According to r²SCAN on HSE06 geometries, the O_{C}-O_{C} complex in 4H-silicon carbide [P63mc] (4H polytype, charge -1, spin 1/2, on the hexagonal site of C and the hexagonal site of C, about C1 symmetry, nucleus: Si with 3 C at 1.90 to 1.95 Å, 2.98 Å from the atom with the most spin) (remark: the isotropic part lacks core polarization) has an isotropic hyperfine constant a(²⁹Si) of -170 MHz and a ²⁹Si dipolar hyperfine coupling T (A∥ = a_iso + 2T) of -13.9 MHz.
According to r²SCAN, the Pd3Si-terminated Fe2P-type Pd2Si(0001) / 7 atomic planes of N-terminated rock-salt TiN(111) / Pd3Si-terminated Fe2P-type Pd2Si(0001) junction (written from the bottom layer up, lattice-matched with 3:13:3 surface cells, strains up to 2.6%, close-packed rows misoriented by 7° at the lower interface and 7° at the upper, upper lead a twin of the lower) (remark: an idealized interface) has a net Bader charge on the lower Pd2Si per unit interface area of 4.8 e/nm², a TiN net Bader charge per unit interface area of -9.6 e/nm² and a net charge per unit area of the upper Pd2Si from Bader analysis of 4.8 e/nm².